According to GGA-PBEsol, rubidium lithium fluoride (RbLi₂F₃) (space group I4/mmm) has a density of 3.568 g/cm³, a mean distance to the nearest neighbour of 2.067 Å, a lattice constant a of 3.849 Å, a lattice constant c of 9.821 Å and a mean distance from the Rb site to its 8 nearest neighbours of 2.896 Å. At the GGA-PBEsol level, niobium arsenide (NbAs) (space group I4₁md) (+2% (110) biaxial strain) shows an energy relative to the unstrained cell of 15.70 meV/atom and a mean in-plane stress, positive in tension of 7.190 GPa. At the GGA-PBEsol level, Al₅N₂AsSb₂ (space group R3m) shows an energy of formation of -0.3 eV/atom. According to HSE, intermetallic Sc₂HfRu₂ (space group P3̄m1) has a volume of 19 Å³/atom. According to rigid-ion Morse (force field), tetragonal ZrO₂ (-2% (100) biaxial strain) (remark: doubtful) has an energy relative to the unstrained cell of 16.19 meV/atom and a mean in-plane stress, positive in tension of -12.24 GPa. At the GGA-PBEsol level, Sn₄SSe₂Te (space group P2/m) shows a lowest optical phonon at the zone centre (negative if imaginary) of -57.01 cm⁻¹. At the HSE level, TiO₂(B) shows a calculated band gap of 4.4 eV. Experiment gives it a band gap of 3.0 eV (TiO2 (B), n-type). According to MACE-MPA-0 (machine-learned potential), LiTaO2 (space group P63/mmc) has an elastic constant C44 of 72.27 GPa, a Poisson's ratio (Hill average) of 0.262, a longitudinal speed of sound in a polycrystal of 5.712 km/s, a transverse speed of sound in a polycrystal of 3.244 km/s and an elastic Debye temperature of 500.7 K. At the r²SCAN level, Cs3RbCu2P2 (space group Pm) (remark: doubtful) shows a static permittivity of 12. At the GGA-PBEsol level, W3TiN4 (space group Pm) (remark: doubtful) shows an electron-phonon coupling constant λ of 0.292 and an electrons' mean free path at 300 K of 4.846 nm. According to r2SCAN+rVV10+SOC, tantalum boride (Ta₃B₄) (space group Immm) has a density of states within about 0.2 eV of the Fermi level of 0.253 states/eV per atom. At the GGA-PBEsol level, SrYGa (space group P4/nmm) shows an elastic constant C33 of 58.93 GPa, an elastic constant C44 of 14.45 GPa, a Drude plasma energy (mean over directions) of 1.992 eV, a Drude plasma energy (in the basal plane) of 2.158 eV, a Drude plasma energy (along c) of 1.609 eV and a resistivity times mean free path, ρλ (mean over directions) of 37.48 10⁻¹⁶ Ω m². At the GGA-PBEsol level, wolframite-type TaScO₄ ((010) in-plane biaxial strain of +1.5%, no out-of-plane cell relaxation) shows an energy relative to the unstrained cell of 7.086 meV/atom and a mean in-plane stress, positive in tension of 6.369 GPa. At the GGA-PBEsol level, spinel Al₂CdO₄ (space group Fd3̄m) (sheared by +1.5% between the [110] and [001] axes) shows an energy relative to the unstrained cell of 0.740 meV/atom and a shear stress of 1.506 GPa. According to GGA-PBEsol, Zn₂CdS₂Se (space group C222) (+1% (001) biaxial strain) (remark: without LO-TO splitting) has a top optical phonon of 306 cm-1. According to GAM, Zn₃MgSe₃Te (space group Amm2) has a calculated smallest direct gap of 1.097 eV. According to LDA (VWN), tin bismuth sulfide (SnBi₄S₇) (space group P3̄m1) (ε = +2.4% along [112̄0], all other strain components zero) has a calculated band gap of 0.4 eV. At the GGA-PBEsol level, SnCd₂GeP₄ (space group I4̄) (+3.6% (100) biaxial strain) (remark: without LO-TO splitting) shows a top optical phonon of 342 cm-1. At the r2SCAN+D3(BJ) level, ZrSSe (space group R3̄m) (keeping the PtSSe lattice) (remark: without LO-TO splitting) shows a top optical phonon of 372 cm-1. According to r²SCAN, zinc chromium fluoride (ZnCrF₆) (space group R3̄) (ε = +2.4% along [0001], all other strain components zero) has a largest spin moment on one atom of 1.736 μB, an energy relative to the unstrained cell of 2.135 meV/atom and a uniaxial stress, positive in tension of 2.371 GPa. According to GGA-PBEsol, intermetallic Au₄Sc (space group I4/m) has a volume of 17 Å³/atom. According to GGA-PBEsol, intermetallic Ca₂ZnIn₃ (space group Cm) has a lowest optical phonon at the zone centre (negative if imaginary) of 60.85 cm⁻¹, an electron-phonon coupling constant λ of 0.414 and an electrons' mean free path at 300 K of 7.169 nm. At the HSE level, titanium nickel silicide (TiNiSi₄) (space group R3̄m) (ε = +1.5% along [112̄0], all other strain components zero) shows a calculated band gap of 0.0 eV. According to LDA (VWN), hafnium manganese oxide (HfMn₂O₆) (space group P3̄1m) (remark: not the ground state) has a largest spin moment on one atom of 2.532 μB. At the HSE level, Co₄P₄Se₃S (space group R3) shows a volume of 14 Å³/atom. At the GFN1-xTB (tight binding) level, Ga2AlBP4 (space group R3m) (-1.5% biaxial strain in the (11-20) plane) shows a volume of 19 Å³/atom. At the GGA-PBEsol level, cesium mercury chloride (Cs₂HgCl) (space group Cmcm) (remark: without LO-TO splitting) shows a top optical phonon of 117 cm-1. At the PBEsol+DMFT level, Y2Mn4Sn3Si (space group Amm2) (remark: not the ground state) shows a largest lasting moment of a d shell in the paramagnet of 3.380 μB and a largest instantaneous moment of a d shell of 3.559 μB. According to GGA-PBEsol, Hg2Sn2As3Sb (space group C2) has an energy of formation of 0.0 eV/atom. According to DFT-LDA, Ba2Mg2Te3Se (space group Pm) has a volume of 31 Å³/atom. According to SevenNet-0 (machine-learned potential), intermetallic IrNiCu (space group I4mm) (keeping the CoNiCu lattice) has a lowest optical phonon at the zone centre (negative if imaginary) of 130.9 cm⁻¹. At the r²SCAN level, MoW₃SO₇ (space group Pm) (remark: doubtful: it includes the strain energy of another functional's geometry) shows an energy of mixing from W3MoS8 and W3MoO8 in the Pmm2 structure of 31.82 meV/atom.